Task: estimate the result of a mean-field microkinetic model on rev-vdW-DF2 (worse than guessing on published processes) for thermal ALD of Ru on Ru(10-11) from Ru(acac)3, then NH3 (doses: 10 Pa for 2 s then 100 Pa for 10 s, with 5 s purges, acac: acetylacetonate) (remark: this model missed its lab check; the precursor already loosens a ligand as it lands; the model has no sink for the precursor's carbon, so any that stays limits growth; no sign that the precursor is stable; rests on which adsorbates are assumed to crowd each other; the precursor may go on decomposing, so the real window may end far lower; the film may be impure).
Answer: high-temperature end of the ALD window for a scan from 50 to 400 °C 400 °C

Q: What does a mean-field microkinetic model on r2SCAN+rVV10//rev-vdW-DF2 (worse than guessing on published processes) give for thermal ALD of Ni on Ni(111) from Ni(EtCp)2, then O3, then H2 (doses: 10 Pa for 2 s then 100 Pa for 10 s then 100 Pa for 10 s, with 5 s purges) (remark: this model missed its lab check; the model has no sink for the precursor's carbon, so any that stays limits growth; no sign that the precursor is stable)?
A: The high-temperature end of the ALD window for a scan from 50 to 400 °C is 400 °C.

Task: estimate the result of a mean-field microkinetic model on r2SCAN+rVV10//rev-vdW-DF2 (worse than guessing on published processes) for thermal Mo ALD on Mo(111) with molybdocene dihydride pulsed first and O3 second (doses: 10 Pa for 2 s then 100 Pa for 10 s, with 5 s purges) (remark: this model missed its lab check; the growth of metal is probably false, as such processes give oxides; the precursor already loosens a ligand as it lands; the model has no sink for the precursor's carbon, so any that stays limits growth; no sign that the precursor is stable; saturation is unsure, as dense layers rebuild the surface).
Answer: high-temperature end of the ALD window for a scan from 50 to 400 °C 400 °C

Q: What does a mean-field microkinetic model on optB88-vdW//rev-vdW-DF2 (worse than guessing on published processes) give for thermal ALD of TiN on N/Ti-terminated TiN(100) from Ti(C6H6)2, then NH3 (doses: 10 Pa for 2 s then 100 Pa for 10 s, with 5 s purges) (remark: this model missed its lab check; the model lacks some of a nitride's states, so a lack of growth may be false; growth from the precursor alone may be false; the model has no sink for the precursor's carbon, so any that stays limits growth; no sign that the precursor is stable)?
A: The high-temperature end of the ALD window for a scan from 50 to 400 °C is 400 °C.